N segregant at the Ti-terminated Mo(110)/TiN(111) coincidence interface, interfacial solute density of one atom per 0.98 nm², 14:13 surface cells in coincidence at 0.8°, TiN side strained by 0.2% and -2.7%; DFT (PBEsol) (remark: not checked against measurements; an idealized interface, with no sites tried inside the TiN); min E_seg vs. interstitial solute in bulk Mo (E_seg < 0: segregation favored): -2.74 eV
N at the Σ11 (113)[1-10] STGB in bcc Mo, most favorable interstitial site, 1 solute per 0.99 nm² of boundary; DFT (r2SCAN) (remark: this method missed its lab check); solute binding energy relative to an interstitial site in bulk Mo, negative if bound: -2.53 eV